{"formula": "amorphous InGaZnO4 of low density (5.53 g/cm³)", "case": "O atom (bonded to 2 In and 1 Zn; 3.54 Å from the defect) at interstitial H (charge -1; as a hydroxyl; nearest metals Ga at 2.6 Å, Ga at 2.7 Å, Zn at 2.8 Å, In at 2.9 Å and In at 3.0 Å)", "xc": "HSE06 on r²SCAN geometries", "remark": "such values missed their lab check; a learned potential made the glass; metals trap two of the electrons, and in HSE06 such forms are almost never as stable as charge +1; includes a lasting rearrangement of the glass", "¹⁷O quadrupolar coupling constant C_Q [MHz]": 3.79}